First-principles data

## Cu2Al2S2TeSe (Pm)
LDA results
remark: doubtful: it includes the strain energy of another functional's geometry
mixing enthalpy with respect to Ama2 CuAlSTe and Ama2 CuAlSSe: 2.443 meV/atom